DFT results

When a surface Ta atom (bonded to 10 Ta, and to Al of the adsorbate; level with the adsorbate-free surface's top heavy atom) beside the adsorbed product of the step AlCl3 → AlCl2* + Cl* on uncovered (110) face of tantalum (coverage 0.81 × 10¹⁴ cm⁻²) is calculated with r2SCAN+rVV10 (remark: the product may have lower forms), the minimum Ta–Ta bond length is 2.75 Å, the longest Ta–Ta bond length is 3.30 Å and the surface–adsorbate Ta–Al bond length is 2.70 Å.